Computed values

HSE06 on r2SCAN+rVV10 geometries run on slab model of the monoclinic ZrO2 (010) surface (P21/c, free-standing, 6 cation layers), with 2 × (O added as a peroxide) on each face per 27 Å² cell (remark: not checked against measurements) finished: surface energy (mean of both faces, relative to the crystal and free O2 at 0 K) = 1.5 J m⁻², total energy referenced to the bulk monoclinic (P21/c) crystal and isolated O2 molecules at T = 0 K = 427.8 meV per cation, E_ads per O bound as peroxide (vs. bare film + O2, negative if favorable) = 0.199 eV, unsigned vacuum potential jump ΔV_vac between opposite faces = 0.01 eV, ionisation potential shift relative to the clean slab (measured from the bulk valence band maximum, averaged over the two faces) = 0.16 eV
transition-state theory on rev-vdW-DF2//r2SCAN+rVV10 run on Si(111), with one H on each top Si atom, etch step (*Si)SiH3 + HF(g) + H2O(g) → *SiH + H2O(g) + SiH3F(g) (HF breaking the last Si-Si back bond, with H2O as the proton's relay), 1.15 nm² cell (remark: r2SCAN+rVV10 missed its lab check on barriers) finished: log₁₀[k(25 °C)/s⁻¹] for reaction from the adsorbed complex = -11.6, log₁₀[k(250 °C)/s⁻¹] for reaction from the adsorbed complex = -2.8, log₁₀[k(600 °C)/s⁻¹] for reaction from the adsorbed complex = 1.8